{"formula": "atomic H adsorbed on Si-terminated hexagonal MoSi2(10-11)", "xc": "r2SCAN+rVV10//rev-vdW-DF2", "remark": "the same calculation in rev-vdW-DF2 missed its lab check", "energy of formation from H₂(g) [eV]": -0.56}
{"formula": "SiCl* on Ni/Si-terminated NiSi(111) with Si* preadsorbed at 13.0 nm⁻²", "case": "surface cell area 1.16 nm²", "xc": "RPBE//rev-vdW-DF2", "remark": "the same calculation in rev-vdW-DF2 missed its lab check on clean surfaces", "formation energy relative to SiH₄(g), HCl(g) and H₂(g) [eV]": -0.66, "adsorption energy difference from the bare surface (positive if weaker) [eV]": 0.75}
{"formula": "NbI₂ adsorbed on the Si-terminated NbSi₂(10-12) surface", "xc": "rev-vdW-DF2", "remark": "this method missed its lab check; the surface itself rearranges", "formation energy referenced to solid Nb and gas-phase HI and H₂ [eV]": -3.87}
{"formula": "CH₃C on Hf/N-terminated HfN(100)", "xc": "r2SCAN+rVV10//rev-vdW-DF2", "remark": "the same calculation in rev-vdW-DF2 missed its lab check; the program warned about an electronic state", "formation energy with CH₄(g) and H₂(g) as reference states [eV]": 2.80}